Y5ScCu4 (P4/mmm) | DFT-r2SCAN | DOS within ~0.2 eV of EF: 0.837 states/eV per atom
Co-Pt-Ni compound Co2PtNi8 (#12), (001) slab, 5.4 Å thick film | PBEsol+SOC | DOS within ~0.2 eV of EF: 1.505 states/eV per atom | highest spin moment of any atom: 1.974 μ_B | maximum on-site orbital magnetic moment (absolute value): 0.121 μ_B
Co-Ni-Cu compound CoNi3Cu2 (#164), (0001) slab, 6.1 Å thick film | DFT-PBEsol | work function φ: 5.3 eV
Zn2SSe (Pmm2) | DFT-PBEsol | calculated width of the largest electronic gap close to EF: 1.538 eV | calculated HOMO-LUMO gap: 1.538 eV
Ba2GeNAs (#11) | DFT (LDA) (remark: doubtful: it includes the strain energy of another functional's geometry) | enthalpy of formation: -1.0 eV atom⁻¹
tungsten aluminum oxide (WAlO4) (#65), (100) slab, 15.9 Å thick film | DFT-r2SCAN | mean NN distance: 1.846 angstrom | slab thickness between the outermost nuclei: 15.70 angstrom | separation of the closest pair of atoms: 1.665 angstrom
Hf2SSe3 (#31), freestanding sheet, thickness of 3 layers | DFT (LDA) | me*: 0.33 m0
In4GeSb2S (#42) | r²SCAN+D3(BJ)-ATM | average volume per atom: 31 Å³ per atom
cadmium mercury telluride (Cd4HgTe5) (#119) | DFT-r2SCAN | unit-cell edge length a: 4.643 angstrom | c lattice constant: 32.75 angstrom
strontium magnesium palladium silicide (Sr2MgPd4Si3) (#115), neutral interstitial Si, 40-atom supercell | DFT-PBEsol | DOS within ~0.4 eV of EF: 0.465 states/eV per atom
vanadium niobium molybdenum telluride (V2NbMoTe8) (#25) | rVV10 | DOS within ~0.4 eV of EF: 0.582 states/eV per atom | DOS spin polarization near EF: -4.36 % | highest spin moment of any atom: 1.037 μ_B
strontium iridium oxide (Sr4IrO6) (#167), Ni on the Ir site, 1-in-4 replacement | DFT-r2SCAN | total magnetization of the cell: 3 μ_B | highest spin moment of any atom: 0.550 μ_B
Zn4S2SeTe (#6), P on the S site (site 1 of 2), -2.4% biaxial strain in the (001) plane ({10-10} of the parent hexagonal lattice), 1 in 8 substituted | N12 (remark: doubtful: it includes the strain energy of another functional's geometry) | substitution energy E_sub: 1.7 eV
Mn3Se4Te2 (P3m1), S substituting for Se (site 3 of 4), 1 in 16 | r²SCAN+rVV10 | unit-cell edge length a: 3.660 angstrom | c lattice constant: 17.42 angstrom | mean dopant-site bond length (CN = 3): 2.392 angstrom | lattice volume change on a per-atom basis: -0.607 %
SrLaCoH6 (F-43m), neutral La interstitial, 36-atom cell, from the pure elements | rev-vdW-DF2 (remark: doubtful: it includes the strain energy of another functional's geometry) | formation enthalpy: 4.6 eV
zirconium cobalt silicide (ZrCoSi) (#62), (100) slab, 16.0 Å thick film | DFT-HSE06 | DOS within ~0.2 eV of EF: 0.438 states/eV per atom